First-principles data

AlN, Co on the Al site (CoAl), net spin 5 μB at charge +1 and 4 μB at charge 0 / HSE06 hybrid DFT (remark: such values missed their lab check) / E_rel (q = +1, from the q = 0 geometry): 0.53 eV / Huang–Rhys factor in charge state +1, starting from the geometry of charge state 0: 6.0 / effective phonon energy at charge +1, +1/0 configuration coordinate: 77 meV / E_rel (q = 0, from the q = +1 geometry): 0.55 eV / Huang–Rhys factor in charge state 0, starting from the geometry of charge state +1: 6.2 / effective phonon energy at charge 0, +1/0 configuration coordinate: 80 meV
wurtzite GaN [P63mc], Fe on Ga's site next to O on N's site, charge +1, spin 5/2, about Cs symmetry, nucleus: N with 1 Fe at 1.94 Å and 3 Ga at 1.95 to 1.96 Å, 1.94 Å from the atom with the most spin / PBEsol on HSE06 geometries / ¹⁴N isotropic hyperfine coupling constant: 4.27 MHz / ¹⁴N anisotropic hyperfine constant b (A∥ = a + 2b): 0.89 MHz / ¹⁴N NQCC: -0.65 MHz / net spin within the atom's Voronoi cell: 0.223 electrons
interstitial In in amorphous HfO2, charge +2, Fermi level at mid-gap, mean over cells' lowest sites / PBEsol on r²SCAN geometries (remark: not checked against measurements; a learned potential made the glass; charge or spin leaves the guest in some cells; the glass settled further in some cells) / solution energy relative to bulk In: 1.17 eV / solution energy relative to an isolated In atom: -1.56 eV
gas-phase dissociative ionization e⁻ + AsMe2Ph → AsMePh⁺ + CH3 + 2 e⁻ / CCSD(T)//ωB97X-D3(BJ) (remark: not checked against measurements) / thermodynamic threshold energy at 0 K: 9.90 eV
amorphous indium-gallium oxide (1:5 In:Ga), O atom (bonded to 4 Ga at 1.92 to 2.23 Å), defect-free, quenched sample 5 / r2SCAN meta-GGA (remark: such values missed their lab check; a learned potential made the glass) / NQCC C_Q for ¹⁷O: -2.50 MHz / asymmetry parameter of the nuclear quadrupole interaction: 0.44
cubic Y2O3 [Ia-3], interstitial O, net spin 0 μB at charge +2 and 1 μB at charge +1 / HISS (remark: such values missed their lab check) / E_rel (q = +1, from the q = +2 geometry): 4.98 eV
corundum (Al2O3), Hg on the Al site (HgAl), net spin 1 μB at charge 0 and 0 μB at charge -1 / HSE06 + one-dimensional multiphonon theory (remark: the carrier changes its orbital on the way; from an extrapolated curve; other routes probably dominate; such values missed their lab check badly, and real capture can be far faster) / hole capture cross section by direct multiphonon emission at 300 K for the defect in charge state -1: 2.6e-18 cm² / hole capture cross section by direct multiphonon emission at 150 K for the defect in charge state -1: 3e-18 cm² / hole capture cross section by direct multiphonon emission at 450 K for the defect in charge state -1: 2.9e-18 cm² / nonradiative hole capture coefficient at 300 K, direct multiphonon emission, for a centre initially in charge state -1: 2.1e-11 cm³/s / Ea of the hole-capture cross-section σp(T) around 300 K (initial charge state q = -1): 0.00 eV
single molybdenum adatom on the (111) surface of rhodium with quarter-monolayer nitrogen coverage / transition-state theory on PBEsol (remark: not checked against measurements; the search for paths was incomplete; the added element's arrangement is assumed) / per-path rate constant for hopping in the lowest-barrier direction at 25 °C: 8.1e-06 s⁻¹ / per-path rate constant for hopping in the lowest-barrier direction at 100 °C: 0.032 s⁻¹ / per-path rate constant for hopping in the lowest-barrier direction at 250 °C: 410 s⁻¹ / per-path rate constant for hopping in the lowest-barrier direction at 400 °C: 77000 s⁻¹
clean β-Si3N4(10-10) slab, surface Si atom (bonded to 3 N, and to Cl of the adsorbate; 0.3 Å above the adsorbate-free surface's top heavy atom) beside intact adsorbed SiH2Cl2, coverage 0.76 per nm² / r²SCAN ΔSCF on r²SCAN+rVV10 geometries (remark: its lab check passed, but had no case like this; at best metastable, as a reacted form is lower) / Si 2p3/2 core-level binding energy (CLBE, from the surface's pre-adsorption vacuum level, aligned to one measured peak): 108.28 eV / Si 2p3/2 CLS relative to the substrate component: 0.89 eV / Si 2p3/2 CLS in the initial-state approximation, relative to the substrate peak: 0.87 eV / relaxation contribution to the Si 2p3/2 chemical shift with respect to the substrate peak: 0.02 eV
the aqueous cleavage of the In-As bond of In(OH)2(H2O)-AsH2 (a cluster model of InAs) by OH⁻, 2 further explicit waters, etchant at 1 mol/L, an alternative to the lowest path found, hydrolysis / r²SCAN-D4/SMD//B3LYP-D4 (remark: this method missed its lab check; a structure keeps a stray imaginary mode; the vibrations don't confirm a saddle; the metal has fewer neighbors than in many solids, so may react far more easily than its film; the metal may hold too few waters; ωB97M-V's barriers on metals are below measured ones) / Gibbs energy of activation at 25 °C taken as the largest increase from the reactants or any preceding minimum: 131.0 kJ/mol
OH-terminated Si(111) (one OH per top-layer Si), etch step (*Si)3Si(OH) + HF(g) + HF(g) → (*Si)3SiF + HF(g) + H2O(g) (HF replacing OH, with a second HF as the proton's relay), 1.15 nm² cell / HSE06-D3(BJ)//r²SCAN+rVV10 with a ωB97M-V cluster correction (remark: not checked against measurements) / total adsorption energy of the two co-adsorbed reactants (negative for exothermic adsorption): -1.50 eV / energy of reaction for infinitely separated reactants and products: -0.30 eV / reaction energy from separated reactants to adsorbed products: -1.55 eV / combined desorption energy of the two volatile products: 1.25 eV
gas-phase proton-transfer reaction SiF4 + PH3 → PH2SiF3 + HF / transition-state theory with Eckart tunneling on CCSD(T)//ωB97X-D3(BJ) (remark: the same calculation in ωB97M-V missed its lab check on rates) / decadic logarithm of the reaction rate constant in cm³ per molecule per second at 100 °C in the high-pressure limit: -48.5 / decadic logarithm of the reaction rate constant in cm³ per molecule per second at 200 °C in the high-pressure limit: -41.0 / decadic logarithm of the reaction rate constant in cm³ per molecule per second at 300 °C in the high-pressure limit: -36.1 / decadic logarithm of the reaction rate constant in cm³ per molecule per second at 400 °C in the high-pressure limit: -32.5
(111)-oriented polar orthorhombic Hf0.5Zr0.5O2 (space group Pca2_1) between short-circuited (0001)-oriented ruthenium electrodes, 6 cation planes thick, ordered alloy, hcp Ru strained to fit the film, abrupt single-domain model, polarization counted from cubic fluorite, with Ta in place of the metal of the electrode's first plane at its top interface, polarized away from the top interface / PBEsol on r²SCAN+rVV10 geometries (remark: not checked against measurements; an electrode reconstructed) / out-of-plane electric field in the film (negative when opposite to the polarization): 4.7 MV/cm
rhombohedral Bi2Se3 [R-3m], interstitial K, with the pure elements as reservoirs / r²SCAN+rVV10 with HSE06 band edges (remark: a lower state may be missing; not converged with the cell's size; not checked against measurements) / formation energy with the Fermi level at midgap: -1.21 eV / favored charge state for the Fermi level at the gap center: 1 e
am-InGaZnO4, O atom (bonded to 1 In, 1 Ga and 2 Zn; to 1 In, 1 Ga and 1 Zn without the defect; 3.97 Å from the defect) at an O vacancy holding two H (charge 0; as one H on metal and a hydroxyl; the missing O was bonded to 3 In; nearest metals In at 2.0 Å, In at 2.2 Å, In at 2.3 Å, Zn at 3.0 Å and In at 3.2 Å) / r2SCAN meta-GGA (remark: not checked against measurements; a learned potential made the glass; includes a lasting rearrangement of the glass; with the core hole its sign may differ) / ΔEB(O 1s, initial state) with respect to the pristine-film O average: -0.25 eV / initial-state chemical shift of the O 1s XPS binding energy from the same atom's defect-free value: -0.06 eV
Hf [P63/mmc], Os replacing Hf at the I2 fault, (0001) plane, / r2SCAN meta-GGA (remark: not checked against measurements; a lower structure may be missing) / E_seg at the site nearest the fault plane, negative for binding: 0.017 eV / segregation energy at the lowest-energy site near the fault (negative = bound): -0.201 eV
Fe_In-H complex near the a-HfO2/a-In2O3 interface, 3.0 Å into the amorphous In2O3 from interface 1 / r2SCAN meta-GGA (remark: one site in one model; not checked against measurements) / binding energy of H relative to interstitial H at 4.9 Å into the amorphous In2O3, positive for bound, EF at the a-In2O3 CBM: 0.21 eV
layer of (001)-oriented m-HfO2 with an amorphous SiO2 underlayer, Hf atom (bonded to 6 O at 2.00 to 2.18 Å; 2.3 Å from the defect's centre; 1.1 Å into the monoclinic HfO2 from the interface) at an O vacancy (charge +2; 0.6 Å into the amorphous SiO2 from the interface) in a stack / HSE06 ΔSCF (remark: atoms' shifts narrowly missed their lab check; one small model of the interface; atoms move off their sites; the frozen core made Hf's shifts 21% too large in test molecules) / Hf 4f CLS vs. the same atom with the defect absent: 0.79 eV
reaction Ni(dmap)2* → Ni(CH3N(CH3)CH2C(CH3)O)(dmap)* + H* on Al/Ni-terminated NiAl(110) precovered with 1.2 dmap per nm², 1.64 nm² cell, dmap: 1-dimethylamino-2-propoxide / RPBE//rev-vdW-DF2 (remark: the layer has a lower arrangement that the search missed; the search may have missed a lower arrangement of the layer; the clean surface was searched harder than the layer) / TS energy shift, covered minus clean surface, gas-referenced: 1.03 eV
HCO adsorbed on the Mo(110) surface with 2.3 preadsorbed EtCp ligands per nm², 1.75 nm² cell / RPBE//rev-vdW-DF2 (remark: the same calculation in rev-vdW-DF2 missed its lab check on clean surfaces; the clean surface's cell may differ in width) / shift in adsorption energy vs. the clean surface (positive if weaker): 0.49 eV
bare W(110) surface, C atom (in C2H6N; bonded to 3 H and N; one of 2 alike) of the adsorbed product of the step Ti(NMe2)4 → Ti(NMe2)3* + NMe2*, coverage 0.88 per nm² / r²SCAN ΔSCF on r²SCAN+rVV10 geometries (remark: not checked against measurements; the product may have lower forms) / core-level C 1s binding-energy shift (relative to C bonded to 3 H and N in gaseous Ti(NMe2)4, a mean over 8 such atoms, after adding the adsorbate-free surface's work function): -0.58 eV / initial-state part of the C 1s shift (relative to C bonded to 3 H and N in gaseous Ti(NMe2)4, a mean over 8 such atoms, after adding the adsorbate-free surface's work function): 1.85 eV / final-state (screening) part of the C 1s shift (relative to C bonded to 3 H and N in gaseous Ti(NMe2)4, a mean over 8 such atoms, after adding the adsorbate-free surface's work function): -2.43 eV
N vacancy complexed with H near the interface of coherently strained Al0.25Ga0.75N on GaN(0001), 1.0 Å into the Al0.25Ga0.75N from interface 1, the Ga face, (0001), of GaN against Al0.25Ga0.75N / HISS (remark: one site in one model; shallow levels aren't counted; the passivant doesn't stay bonded at the defect; its depth differs with its charge) / thermodynamically stable charge state for EF at the GaN valence band maximum: 4 e / charge state with the lowest formation energy for EF at the CBM of GaN: 0.00 e
reaction Ir(hfac)(CO)2* → Ir(CO)2* + hfac* on Ir(111) precovered with 5.0 O per nm², 1.61 nm² cell, hfac: hexafluoroacetylacetonate / harmonic transition-state theory on rev-vdW-DF2 (remark: this method missed its lab check on clean surfaces' barriers; the barrier may be far too high, as the path may not begin at the reactant's lowest pose; DFT didn't follow the whole path; may be too fast, as any rise to the separated fragments isn't counted) / lg(k_fwd/s⁻¹) at 200 °C: -2.3 / lg(k_fwd/s⁻¹) at 300 °C: 0.2 / lg(k_fwd/s⁻¹) at 400 °C: 2.0 / log10(sr) at 300 °C, with sr the reactive sticking coefficient without blocking by the layer: 0.0
non-crystalline In–Ga–Zn oxide with [In]:[Ga]:[Zn] = 3:2:1, O atom (bonded to 1 In, 1 Ga and 2 Zn; 3.32 Å from the defect) at an O vacancy holding two H (charge +2; as one H on metal and a hydroxyl; the missing O was bonded to 2 In, 1 Ga and 1 Zn; nearest metals Zn at 1.8 Å, Ga at 1.9 Å, In at 2.8 Å, In at 2.8 Å and In at 3.2 Å) / HSE06 on r²SCAN geometries (remark: such values missed their lab check; a learned potential made the glass; the sign means little, as η is near 1) / NQCC C_Q for ¹⁷O: -2.01 MHz
MgCl2(10-14), ligand transfer Cl* + Hacnac → acnac* + HCl (acnac = 4-iminopent-2-en-2-olate), which hands acnac to a top Mg atom (originally bonded to 5 Cl), 1.56 nm² cell / RPBE//r²SCAN+rVV10 (remark: r2SCAN+rVV10 missed its lab check on barriers) / E(TS) − E(adsorbed state): 1.75 eV / saddle-point energy relative to the separated reactants: 1.25 eV / reverse activation energy from the adsorbed products: 0.02 eV
amorphous gallium-zinc oxide (5:1 Ga:Zn), O atom (bonded to 3 Ga; 3.14 Å from the defect) at an O vacancy (charge +2; the missing O was bonded to 3 Ga; nearest metals Ga at 1.8 Å, Ga at 1.9 Å, Ga at 2.6 Å, Ga at 3.2 Å and Ga at 3.3 Å) / LAK on r²SCAN geometries (remark: such values missed their lab check; a learned potential made the glass; includes a lasting rearrangement of the glass) / NQCC C_Q for ¹⁷O: 5.61 MHz
the aqueous cleavage of the Si-Si bond of SiH2(SiH3)-SiH3 (a cluster model of silicon) by water, 6 further explicit waters, in pure water, direct path with no adduct / ωB97M-V/SMD//B3LYP-D4 (remark: this method missed its lab check; the change with temperature is unreliable) / Gibbs energy of activation at 80 °C taken as the largest increase from the reactants or any preceding minimum: 127.8 kJ/mol / log10(k_Eyring/s⁻¹) per bond at 80 °C in pure water: -6.0 / Gibbs energy of activation at 160 °C taken as the largest increase from the reactants or any preceding minimum: 140.1 kJ/mol / log10(k_Eyring/s⁻¹) per bond at 160 °C in pure water: -3.9
an O dangling bond (backed by one Si) with added CH3 near the interface of SiO2 on Si(001) (model 2), 3.8 Å into the amorphous SiO2 from interface 2 / HSE06 hybrid DFT (remark: one site in one model; its depth differs with its charge; the site was built around H, so may be tight; a lower structure may be missing; not checked against measurements) / energy released on binding a free CH3 radical, EF at the VBM of Si: 3.05 eV / CH3-radical binding energy, positive if bound, Fermi level at the gap center of Si: 2.49 eV / binding energy relative to an isolated CH3 radical (positive if bound), EF at the Si conduction-band minimum: 1.93 eV
4H-SiC [P63mc], F on the C site next to Be on the Si site (FC–BeSi), 4H polytype, charge 0, spin 1/2, on the hexagonal site of Si and the quasi-cubic site of C, about C1 symmetry, nucleus: Si with 4 C at 1.87 to 1.89 Å, 2.92 Å from the atom with the most spin / r²SCAN on HSE06 geometries (remark: this charge is never the stable one) / net spin within the atom's Voronoi cell: 0.026 electrons
amorphous indium-gallium oxide (2:1 In:Ga), O atom (neighbours Ga at 1.88 Å (which has 5 O), In at 2.06 Å (5 O), In at 2.29 Å (6 O), In at 2.39 Å (6 O); 2.56 Å from the defect) at interstitial H (charge -1; as H on metal; nearest metals In at 1.7 Å, Ga at 2.6 Å, In at 2.8 Å, In at 3.0 Å and In at 3.4 Å) / HSE06 on r²SCAN geometries (remark: such values missed their lab check; a learned potential made the glass; usually not the lowest form at this charge; includes a lasting rearrangement of the glass; the sign means little, as η is near 1) / NQCC C_Q for ¹⁷O: -3.08 MHz / asymmetry parameter of the nuclear quadrupole interaction: 0.98
quartz (SiO2) [P3221], C on the Si site next to Al on the Si site (CSi–AlSi), in its lowest form at each charge / HSE06 hybrid DFT (remark: the supercell may bias an open shell's anisotropy; not checked against measurements) / P_min (q = 0), lowest principal value of the elastic dipole tensor Pij (P > 0 for expansion): -5.3 eV / intermediate principal elastic dipole component, charge 0 (sign convention: positive = expansive): -2.6 eV / highest principal component of the elastic dipole tensor, P_max (charge state 0, positive for expansion of the host): 7.8 eV
SiH3SiH2 adsorbed on Co/Si-terminated CoSi(100) precovered with 8.5 Cl per nm², 1.17 nm² cell / rev-vdW-DF2 (remark: the surface itself rearranges; the layer rearranges into a higher form than its reference, and a lower one may exist) / minimum adsorbate–surface Si–Co distance: 2.34 Å / shortest adsorbate-surface Si-Si bond length: 2.69 Å / minimum adsorbate–surface H–Co distance: 1.55 Å / maximum Si–H bond distance in the adsorbate: 1.72 Å / intramolecular Si–Si bond length of the adsorbed species: 2.42 Å